Calculations on SiF₃(ads) on Ir(211) with rev-vdW-DF2 yield a q_Bader(ads) of 0.24 e, a Δφ on adsorption at 1.09 nm² per adsorbate of 0.58 eV and a highest unscaled harmonic adsorbate frequency ω_max of 891 1/cm.
With rev-vdW-DF2, we obtain for MoO2F adsorbed on Mo(110) precovered with 7.1 C per nm² (1.12 nm² cell) (remark: the surface itself rearranges; the layer has a lower arrangement that the search missed; the search may have missed a lower arrangement of the layer; may include a further rebuilding of the surface) a q_Bader(ads) of -0.71 e, an adsorption-induced work function change of 0.83 eV and a highest unscaled harmonic adsorbate frequency ω_max of 651 1/cm.
With rev-vdW-DF2, we obtain for Ru(C6H6) adsorbed on Ru(10-11) a q_Bader(ads) of -0.44 e, a Δφ on adsorption at 0.93 nm² per adsorbate of -1.09 eV and a highest unscaled harmonic adsorbate frequency ω_max of 3037 1/cm.
Calculations on atomic H adsorbed on Si-terminated ZrSi2(021) (axes c < a < b) with rev-vdW-DF2 yield a q_Bader(ads) of -0.64 e, a Δφ on adsorption at 0.92 nm² per adsorbate of -0.09 eV and a highest unscaled harmonic adsorbate frequency ω_max of 1730 1/cm.
Calculations on tricarbonyl(1,3-cyclohexadiene)ruthenium adsorbed on β-Si3N4(0001) with 6.0 F and 6.0 NH per nm² (undissociated, 0.67 molecules/nm²) with r²SCAN+rVV10 yield a total Bader charge summed over the adsorbate atoms, net of nuclear charge of 0.02 e and an adsorption-induced change in vacuum level, ΔE_vac of -0.19 eV.
Calculations on Si-terminated CoSi₂(111) with an adsorbed Co atom with rev-vdW-DF2 yield a q_Bader(ads) of -0.28 e, a Δφ on adsorption at 1.12 nm² per adsorbate of -0.09 eV and a highest unscaled harmonic adsorbate frequency ω_max of 217 1/cm.
With rev-vdW-DF2, we obtain for SiH₃ on Si-terminated tetragonal MoSi₂(112) with 14.5 preadsorbed F atoms per nm² (surface cell area 1.24 nm²) (remark: the surface itself rearranges; the layer rearranges into a higher form than its reference, and a lower one may exist; an adsorbed state may be short-lived; the layer has a lower arrangement that the search missed; may include a further rebuilding of the surface) a q_Bader(ads) of 0.32 e, an adsorption-induced work function change of -0.62 eV and a highest unscaled harmonic adsorbate frequency ω_max of 2208 1/cm.
Calculations on AlBrCl₃/Al₃Ti(110) (Al-terminated) with rev-vdW-DF2 (remark: some starts fell apart, so it may be short-lived) yield a q_Bader(ads) of -0.91 e, a Δφ on adsorption at 1.4 nm² per adsorbate of 0.80 eV and a highest unscaled harmonic adsorbate frequency ω_max of 548 1/cm.
Calculations on the oxygen adatom on GaN(10-10) functionalized with one NH₂ group at each top-layer gallium and one hydrogen atom at each top-layer nitrogen (coverage of 1.01 nm⁻²) with r²SCAN+rVV10 (remark: at best metastable, as a reacted form is lower in r2SCAN+rVV10) yield a total Bader charge summed over the adsorbate atoms, net of nuclear charge of -0.76 e, an adsorption-induced change in vacuum level, ΔE_vac of 0.26 eV and a magnitude of the net Hirshfeld spin moment on the adsorbate of 0.00 μB.
Calculations on the Si-terminated TiSi(210) slab with CH₃CH₂CH₂C adsorbed (bulk axes b < c < a) with rev-vdW-DF2 yield a q_Bader(ads) of -1.35 e, a Δφ on adsorption at 0.97 nm² per adsorbate of -0.38 eV and a highest unscaled harmonic adsorbate frequency ω_max of 3012 1/cm.
With rev-vdW-DF2, we obtain for star-C4 adsorbed on Si-terminated C54-TiSi2(111) (star-C4: three bare carbon atoms around a fourth) a q_Bader(ads) of -4.29 e, a Δφ on adsorption at 1.36 nm² per adsorbate of -0.06 eV and a highest unscaled harmonic adsorbate frequency ω_max of 1275 1/cm.
Calculations on Ni(iPr-amd)2 adsorbed on Al/Ni-terminated NiAl(110) precovered with 8.5 H per nm² (1.64 nm² cell, iPr-amd: N,N'-diisopropylacetamidinate) with rev-vdW-DF2 yield a q_Bader(ads) of -0.34 e, an adsorption-induced work function change of -1.62 eV and a highest unscaled harmonic adsorbate frequency ω_max of 3056 1/cm.
With rev-vdW-DF2, we obtain for C2 bound to the (001) face of β-Mo₂N terminated by both molybdenum and nitrogen a q_Bader(ads) of -1.23 e, a Δφ on adsorption at 1.08 nm² per adsorbate of 0.31 eV and a highest unscaled harmonic adsorbate frequency ω_max of 1478 1/cm.
Calculations on CH3N(C)CH2C(CH2)O adsorbed on Ni(111) with rev-vdW-DF2 yield a q_Bader(ads) of -0.78 e, a Δφ on adsorption at 0.85 nm² per adsorbate of -1.38 eV and a highest unscaled harmonic adsorbate frequency ω_max of 3041 1/cm.
With rev-vdW-DF2, we obtain for CH3C(O)2CHC(CH3)O adsorbed on Rh(111) a q_Bader(ads) of -1.06 e, a Δφ on adsorption at 1.01 nm² per adsorbate of -0.52 eV and a highest unscaled harmonic adsorbate frequency ω_max of 3038 1/cm.
Calculations on TiCl₄ on amorphous Ta₂O₅ with 4.7 OH/nm² (undissociated, 0.79 molecules/nm²) with r²SCAN+rVV10 (remark: distant slab atoms move, so it may depend on the cell's size; one small patch, and a learned potential made the glass; the surface is metastable, as it has a lower form) yield a total Bader charge summed over the adsorbate atoms, net of nuclear charge of -0.13 e and an adsorption-induced change in vacuum level, ΔE_vac of 1.27 eV.
With rev-vdW-DF2, we obtain for cyclo[CH(SiH)CHCHCHCH] adsorbed on Si-terminated TaSi2(10-12) a q_Bader(ads) of -1.26 e, a Δφ on adsorption at 1.53 nm² per adsorbate of -0.48 eV and a highest unscaled harmonic adsorbate frequency ω_max of 3101 1/cm.
Calculations on SO₂/Cu(111), clean surface (undissociated, 1.14 molecules/nm²) with r²SCAN+rVV10 yield a total Bader charge summed over the adsorbate atoms, net of nuclear charge of -0.81 e and a work function change upon adsorption of 0.16 eV.
Calculations on AlH₃Cl/θ-CuAl₂(001) (Al-terminated) with rev-vdW-DF2 yield a q_Bader(ads) of -1.21 e, a Δφ on adsorption at 1.46 nm² per adsorbate of 0.09 eV and a highest unscaled harmonic adsorbate frequency ω_max of 1364 1/cm.
With r²SCAN+rVV10, we obtain for adsorption structure of TaCl₅ on bare, non-hydroxylated m-ZrO₂(-111) (undissociated, 0.75 molecules/nm²) a total Bader charge summed over the adsorbate atoms, net of nuclear charge of -0.27 e and an adsorption-induced change in vacuum level, ΔE_vac of 0.81 eV.
Calculations on CH₃CC/Mo₅Si₃(110) (Si-terminated) with rev-vdW-DF2 yield a q_Bader(ads) of -1.22 e, a Δφ on adsorption at 1.01 nm² per adsorbate of -0.40 eV and a highest unscaled harmonic adsorbate frequency ω_max of 3012 1/cm.
Calculations on CHC/RuAl(100) (Al-terminated) with rev-vdW-DF2 yield a q_Bader(ads) of -2.07 e, a Δφ on adsorption at 1.07 nm² per adsorbate of 0.27 eV and a highest unscaled harmonic adsorbate frequency ω_max of 2949 1/cm.
Calculations on SnH₄ on the hydroxylated (0001) face of alpha-phase Al₂O₃ bearing 15.3 bridging OH nm⁻² (undissociated, 0.73 molecules/nm²) with r²SCAN+rVV10 yield a total Bader charge summed over the adsorbate atoms, net of nuclear charge of 0.02 e and an adsorption-induced change in vacuum level, ΔE_vac of 0.18 eV.
With rev-vdW-DF2, we obtain for CH₃CC adsorption on Ni-terminated δ-Ni₂Si(100), axes ordered b < a < c a q_Bader(ads) of -0.45 e, a Δφ on adsorption at 1.05 nm² per adsorbate of -0.36 eV and a highest unscaled harmonic adsorbate frequency ω_max of 3007 1/cm.
With r²SCAN+rVV10, we obtain for trimethylsiloxy-functionalized α-cristobalite SiO₂(101) (2.4 OSiMe3 and 2.4 OH per nm²) with adsorbed NF₃ (undissociated, 0.61 molecules/nm²) (remark: one of several forms of this termination; at best metastable, as a reacted form is lower in r2SCAN+rVV10) a total Bader charge summed over the adsorbate atoms, net of nuclear charge of -0.03 e and an adsorption-induced change in vacuum level, ΔE_vac of 0.04 eV.
With r²SCAN+rVV10, we obtain for adsorption of OH on fluorinated anatase TiO₂(101) bearing 5.2 terminal and 5.2 bridging F per nm² (undissociated, 0.86 molecules/nm²) a total Bader charge summed over the adsorbate atoms, net of nuclear charge of -0.06 e, an adsorption-induced change in vacuum level, ΔE_vac of -0.42 eV and a magnitude of the net Hirshfeld spin moment on the adsorbate of 0.76 μB.
With rev-vdW-DF2, we obtain for SiFI adsorbate on Si-terminated RhSi(011) with the MnP structure (lattice axes b < a < c) a q_Bader(ads) of 0.35 e, a Δφ on adsorption at 1.58 nm² per adsorbate of -0.01 eV and a highest unscaled harmonic adsorbate frequency ω_max of 824 1/cm.
Calculations on CH3C(CH2)N adsorbed on Co(0001) with rev-vdW-DF2 yield a q_Bader(ads) of -0.84 e, a Δφ on adsorption at 0.85 nm² per adsorbate of -0.84 eV and a highest unscaled harmonic adsorbate frequency ω_max of 3023 1/cm.
With r²SCAN+rVV10, we obtain for the H₂O₂ adsorption complex on fully NH-terminated TiN(111), the NH sitting in the following N layer positions (undissociated, 1.08 molecules/nm²) (remark: an idealized termination; at best metastable, as a reacted form is lower in r2SCAN+rVV10) a total Bader charge summed over the adsorbate atoms, net of nuclear charge of -0.04 e and a work function change upon adsorption of 0.35 eV.
With rev-vdW-DF2, we obtain for SiClF/NiSi₂(111) (Si-terminated) a q_Bader(ads) of -0.11 e, a Δφ on adsorption at 1.15 nm² per adsorbate of 0.42 eV and a highest unscaled harmonic adsorbate frequency ω_max of 799 1/cm.
With r²SCAN+rVV10, we obtain for adsorbed ethanol on the bare (110) surface of tungsten (undissociated, 0.88 molecules/nm²) a total Bader charge summed over the adsorbate atoms, net of nuclear charge of 0.00 e and a work function change upon adsorption of -1.01 eV.
Calculations on phenol adsorbed on Si(100)-(2×1), with one H on each dimer atom (undissociated, 0.85 molecules/nm²) with r²SCAN+rVV10 yield a total Bader charge summed over the adsorbate atoms, net of nuclear charge of -0.01 e and an adsorption-induced change in vacuum level, ΔE_vac of 0.06 eV.